compound	symmetry	method	E<sub>form</sub> [eV per atom]
tetragonal GeInSbSe<sub>4</sub>	I-4m2	PET-OMat-S (machine-learned potential)	-0.2
trigonal HfMoCN	P3m1	LDA	-0.9